We ran r²SCAN on Ba on In's site in InAl7N8 (Cm) (an ordered alloy) and found that its nearest-neighbour Ba–N distance, charge state +1 is 2.33 Å, its distance of the Ba atom from the lattice site, charge +1 is 0.25 Å, its nearest-neighbour Ba–N distance, charge state 0 is 2.32 Å, its distance of the Ba atom from the lattice site, charge 0 is 0.22 Å, its nearest-neighbour Ba–N distance, charge state -1 is 2.37 Å and its distance of the Ba atom from the lattice site, charge -1 is 0.15 Å. When Au migration by the vacancy mechanism in rock-salt TaC (Fm-3m) (path: the lowest for long-range travel, on Ta's site, paired with a vacancy of Ta) is calculated with GGA-PBEsol (remark: a rival form or path lies close; not checked against measurements), the ΔP_min, lowest principal value of the transition-state elastic dipole tensor less the orientational average of the ground-state one (P > 0 for expansion) is 0.6 eV, the middle principal value of the elastic dipole difference between the transition state and the orientational average of the ground state, positive for expansion is 10.9 eV and the largest eigenvalue of ΔPij = Pij(saddle) − ⟨Pij(ground state)⟩ averaged over orientations (positive for lattice expansion) is 13.5 eV.